Crystal  Symmetry  System  Functional  Remark  Result
Ti2Pd3In  P-3m1, trigonal  -  HSE06  -  density of states within about 0.4 eV of the Fermi level 0.611 states/eV per atom
InCdBr3  Pnma  (001) surface, 15.1 Å film  r2SCAN  -  surface energy 0.07 J/m²
K4CdBi2  R-3m  -  PET-MAD-S 1.6 (machine-learned potential)  -  volume 46.7 Å³ per atom
CeNi2P2  I4/mmm  neutral Ce vacancy, 25-atom cell  HSE06  doubtful: the average over energy may be far from the value at the Fermi level itself, and can even change the other way  density of states within about 0.4 eV of the Fermi level 0.387 states/eV per atom
Na6AsBi  P-6m2  (11-20) surface, 7.9 Å film  HSE06  -  calculated band gap 0.24 eV
HfFeGe  P4/nmm  (001) surface, 12.4 Å film  LDA  doubtful: it includes the strain energy of another functional's geometry  surface energy 1.22 J/m²
Ti8AlSb2  C2/m  (001) surface, 12.7 Å film  HSE06  doubtful: it includes the strain energy of another functional's geometry  surface energy 1.49 J/m²
vanadium(IV) selenide  -  neutral missing Se atom (Va_{Se}) in a sheet, 36 atoms per supercell  r2SCAN  doubtful: the moment doesn't fit the electron count, so bands are partly filled on this k-mesh  calculated gap between filled and empty levels 0.000 eV
Y2CoNi3Si2Ge2  I212121, orthorhombic  -  optPBE-vdW  -  magnetic moment 0.08 μB per atom
LaPS  Pnma, orthorhombic  -  vdW-DF-cx  -  calculated band gap 0.25 eV
NbPtCu  P-6m2, hexagonal  -  LDA  -  density of states within about 0.2 eV of the Fermi level 0.682 states/eV per atom; mean Fermi velocity 4.970 10⁵ m/s
YScGe2O7  C2  neutral Sc-on-Ge antisite, 33-atom cell  DD-RSH-CAM  -  calculated gap between filled and empty levels 4.560 eV; net spin moment of the cell 1 μB; largest spin moment on one atom 0.813 μB